Calculated properties

| crystal | symmetry | theory | volume [Å³/atom] |
|---|---|---|---|
| Be(SCN)2 | C2 | LDA | 17.4 |
| Rb2SiF6 | Fm-3m | r2SCAN | 16.5 |